crystal, space group, case, functional, remark, result
BaSrCa₂O₂Te₂, #156, +3.6% (0001) biaxial strain, r²SCAN+D4, -, mean atomic volume 30.3 Å3/atom
BiTeO, #139, keeping the BiSeO lattice, PBEsol, -, DOS near EF (about ±0.2 eV) 0.124 states/eV per atom
WAs2, P6422, -, LDA (VWN), -, computed band gap 0.00 eV
TiAg, #51, -1.2% (010) biaxial strain, r2SCAN, -, length of lattice vector a 4.603 Å; unit-cell parameter b 2.949 Å; c 5.010 Å; calculated density 7.607 g/cm³; mean nearest-neighbour distance 2.848 Å; distance from silver to the closest atom in its first coordination shell 2.843 Å
InY₄Zn₂Al, #166, -, PET-OMAD-S (machine-learned potential), -, Voigt–Reuss–Hill shear modulus 28.94 GPa; isotropic Young's modulus in the Voigt–Reuss–Hill (VRH) scheme 74.86 GPa; single-crystal elastic constant C11 113.2 GPa; single-crystal elastic constant C12 40.02 GPa; single-crystal elastic constant C13 27.83 GPa; single-crystal elastic constant C33 125.2 GPa
RhClBr2, C2/m, -, HSE06+D3, -, calculated density 4.856 g/cm³; mean nearest-neighbour distance 2.405 Å; length of lattice vector a 6.258 Å; unit-cell parameter b 10.62 Å; c 6.439 Å; β angle of the conventional unit cell 107.6 °
Cu₄Si, #229, -, HISS, -, DOS near EF (about ±0.2 eV) 0.115 states/eV per atom
WMo₂AlN₄, #156, -, HSE06, doubtful: it includes the strain energy of another functional's geometry, formation enthalpy -0.31 eV/atom
Hf₂SnS₃Se₃, #156, -, HISS, -, computed lowest direct band-gap energy E_dir 2.085 eV
Cd7S2Se3Te2, R3m, -, PET-MAD-S 1.6+D3(BJ) (machine-learned potential), -, single-crystal elastic constant C44 13.12 GPa; Poisson's ratio νH in the Hill approximation 0.362; longitudinal wave speed cL in a polycrystal 3.554 km s⁻¹; polycrystalline transverse sound velocity 1.653 km s⁻¹; Debye temperature ΘD from the average sound velocity 180.4 K
BaCdAl, #139, keeping the BaMgAl lattice, r2SCAN, -, DOS near EF (about ±0.2 eV) 0.609 states/eV per atom
CaInVF6, P312, -, r2SCAN, without LO-TO splitting, ω_max(Γ) 500 cm^-1
IrPd, #123, -, r²SCAN+SOC, -, DOS near EF (about ±0.2 eV) 1.036 states/eV per atom
CdBe₃SeTe₃, #38, -, PBEsol+D3(BJ), -, lowest zone-centre optic mode frequency (negative when imaginary) 44.69 cm^-1; mean electronic dielectric constant ε∞ 7.603; long-wavelength refractive index n∞ averaged over polarisation directions 2.757
yttrium monosilicide, #11, -, HSE12s, -, DOS near EF (about ±0.4 eV) 0.436 states/eV per atom; highest zone-center phonon frequency of the computed cell 350.5 cm^-1
InAl₂Te₃, #12, -, rVV10, -, computed band gap 0.95 eV